formula; case; method; remark; E_rem, lowest value among the sites found, any ligands sourced from the surface [eV]
bare Pd(111) following oxygen adsorption, 7.6 × 10¹⁴ cm⁻² O added; removal of one surface atom as PdO(g), 0.79 nm² cell; rev-vdW-DF2//r2SCAN+rVV10; "not checked against measurements; a rebuilt layer, which a real surface needn't reach; an upper bound; its electronic state is in doubt; r2SCAN+rVV10's magnetism here may be an artefact"; 4.73
4H-SiC(0001̄) with one H on each top C atom, after adsorbing 8.1 H per nm²; removal of one surface atom as SiH4(g), 0.98 nm² cell; RPBE//r2SCAN+rVV10; "not checked against measurements; a rebuilt layer, which a real surface needn't reach; an upper bound; not fully relaxed; on the hexagonally stacked one of this polytype's two terraces"; 3.32
bare Ag(111) following oxygen adsorption, 10.4 × 10¹⁴ cm⁻² O added; removal of one surface atom as AgO(g), 0.86 nm² cell; RPBE//r2SCAN+rVV10; "not checked against measurements; a rebuilt layer, which a real surface needn't reach; an upper bound"; 2.57
rearranged form of bare C54-TiSi2(001), after adsorbing 15.3 F per nm²; removal of one surface atom as Ti(g), 1.57 nm² cell; rev-vdW-DF2//r2SCAN+rVV10; "not checked against measurements; a rebuilt layer, which a real surface needn't reach; an upper bound"; 7.90
fluorinated HfO₂(001) (monoclinic), 7.6 bridging F nm⁻², after adsorption of 7.6 HF nm⁻²; removal of one surface atom as HfF4(g), 1.05 nm² cell; RPBE//r2SCAN+rVV10; "not checked against measurements; a rebuilt layer, which a real surface needn't reach; an upper bound; the starting surface has a lower form"; 1.35
H/β-Si₃N₄(0001) (reconstructed, no other adsorbates, H coverage 5.3 nm⁻²); removal of one surface atom as NH3(g), 1.50 nm² cell; RPBE//r2SCAN+rVV10; "not checked against measurements; a rebuilt layer, which a real surface needn't reach; an upper bound"; 3.76
HfN(100) slab, initially bare, with F surface coverage of 29.4 atoms per square nanometre; removal of one surface atom as NF3(g), 0.81 nm² cell; RPBE//r2SCAN+rVV10; "not checked against measurements; a rebuilt layer, which a real surface needn't reach; an upper bound; its electronic state is in doubt; the slab may be too thin"; 10.39
bare Al(100) following nitrogen adsorption, 6.3 × 10¹⁴ cm⁻² N added; removal of one surface atom as Al(g), 1.27 nm² cell; rev-vdW-DF2//r2SCAN+rVV10; "not checked against measurements; a rebuilt layer, which a real surface needn't reach; an upper bound"; 3.53
GaAs(110) slab, initially bare, with F surface coverage of 3.0 atoms per square nanometre; removal of one surface atom as GaF3(g), 1.35 nm² cell; r2SCAN+rVV10; "not checked against measurements; a rebuilt layer, which a real surface needn't reach; an upper bound"; 4.97
HCl-modified GaN(0001) (5.7 HCl adsorbed per nm², top Ga initially 75% NH₂-capped and 25% NH₃-capped); removal of one surface atom as NH3(g), 1.05 nm² cell; rev-vdW-DF2//r2SCAN+rVV10; "not checked against measurements; a rebuilt layer, which a real surface needn't reach; an upper bound; the polar slab has an unscreened field"; 1.83
HF-modified β-Ga₂O₃(010) (5.8 HF nm⁻² adsorbed, hydroxylated starting surface with terminal/bridging OH = 5.8/5.8 nm⁻²); removal of one surface atom as GaF3(g), 1.37 nm² cell; HSE06//r2SCAN+rVV10; "not checked against measurements; an upper bound; the starting surface has a lower form"; 3.91
I-exchanged Si(110):H (one H per top Si atom) with 9.6 H per nm² converted to I; removal of one surface atom as SiI4(g), 1.25 nm² cell; r2SCAN+rVV10; "not checked against measurements; a rebuilt layer, which a real surface needn't reach; an upper bound"; 3.31
α-Al₂O₃(0001) (initially bare) after replacement of 10.2 O/nm² with 2 F per O; removal of one surface atom as AlF3(g), 1.37 nm² cell; RPBE//r2SCAN+rVV10; "not checked against measurements; a rebuilt layer, which a real surface needn't reach; an upper bound"; 2.30
HF/anatase-TiO₂(001) (coverage 5.5 nm⁻², clean starting surface); removal of one surface atom as TiF4(g), 1.28 nm² cell; rev-vdW-DF2//r2SCAN+rVV10; "not checked against measurements; a rebuilt layer, which a real surface needn't reach; an upper bound; the starting surface has a lower form"; 2.47
amorphous Si₂N₂O with 1.7 NH₂, 3.4 OH and 3.4 NH per nm², after adsorbing 3.4 HF per nm²; removal of one surface atom as H2O(g), 1.18 nm² cell; HSE06//r2SCAN+rVV10; "not checked against measurements; a rebuilt layer, which a real surface needn't reach; an upper bound; one patch of a glass that a learned potential made; the starting surface has a lower form"; 1.13
originally bare cubic-phase TaN(100) in which 2.6 N per nm² were replaced by 3 F apiece; removal of one surface atom as TaF(g), 0.77 nm² cell; RPBE//r2SCAN+rVV10; "not checked against measurements; an upper bound; its electronic state is in doubt; r2SCAN+rVV10's magnetism here may be an artefact; the starting surface has a lower form"; 6.65